HSE06 run on Sc7La8SbO24 [P-1, No. 2] finished: volume = 13.6 Å3/atom
r2SCAN run on Zn3Cd8AgTe12 [P1, No. 1] finished: magnetization M = 0.00 Bohr magnetons per atom
HSE06 run on Cu8CaBa15O24 [C2, No. 5] (remark: the magnetic order is undecided) finished: maximum local magnetic moment = 0.62 Bohr magnetons, magnetization = 0.00 T, energy change from FM to the most stable non-FM ordering = -136 meV per magnetic atom
the study of a molecule's splitting in DFT (r2SCAN, on a path from the gas that only a learned potential relaxed) run on Rh3Y7 [P63mc, No. 186], (10-10) face (remark: on (10−10)) finished: activation barrier E_a for dissociative adsorption of H2(g) calculated with the r2SCAN functional = 0 eV
r2SCAN+rVV10 run on Cd2Si2SbP3 [C2, No. 5] finished: density = 4.47 g/cc, energy relative to competing phases = 55 meV per atom, E_coh = 3.38 eV per atom
HSE06 run on Al5AgSe8 [F-43m, No. 216] finished: theoretical E_g (direct) = 1.40 eV
r2SCAN run on Al2CoY [Cmcm, No. 63] finished: spin polarization of the current (negative for minority spin) = 0.00 %, smallest principal plasma frequency = 2.94 eV, largest plasma energy ħω_p along any direction = 4.21 eV, ρλ product = 13.7 10⁻¹⁶ Ω m², ρλ figure of merit along the optimum axis = 10.6 10⁻¹⁶ Ω m², highest ρλ among the transport axes = 19.4 10⁻¹⁶ Ω m²
r2SCAN+rVV10 run on L21 VRu2Ge finished: theoretical VBM–CBM gap = 0.00 eV
HSE06 run on Hf2CuNaSe5 [Cmcm, No. 63] finished: theoretical VBM–CBM gap = 1.26 eV
r2SCAN+U run on FeSrTeO6 [C2, No. 5], neutral Te monovacancy (VTe) finished: change in net magnetic moment per vacancy = 0.00 Bohr magnetons
a search for hops corrected in HSE06 (with a learned potential, which alone relaxed some or all structures) run on Lu4Ba3O9 [R3, No. 146] (remark: here with no correction for the supercell's size) finished: O vacancy migration barrier for 3D diffusion (HSE06) = 0.60 eV
r2SCAN run on Au3Mg2Ba [Cmcm, No. 63], (130) face finished: surface energy per unit area = 0.70 J m⁻²
PET-MAD, by classical dynamics run on In9Ag17 [Cm, No. 8], temperature: 600 finished: linear thermal expansivity α averaged over 300–600 K in MD with a foundation potential = 32.9 ×10⁻⁶ K⁻¹
r2SCAN run on Co2PrGe2 [I4/mmm, No. 139] finished: E_form = -0.53 eV per atom
r2SCAN run on Cu8Ge [I4/mmm] finished: magnetization M = 0.00 Bohr magnetons per atom
r2SCAN+rVV10, averaged at 300 K run on Mo2BiAgO8 [C2/m, No. 12] finished: average hole effective mass = 2.77 mₑ